Formula & Symmetry & Case & Method & Ionization energy [eV] \\
\hline
InGaAlN3 & Cm & (010) surface, 9.7 Å film & DFT (PBE) & 5.45 \\
chalcopyrite silver indium selenide & No. 122 & (110) face, slab thickness = 4.3 Å & HSEsol & 6.58 \\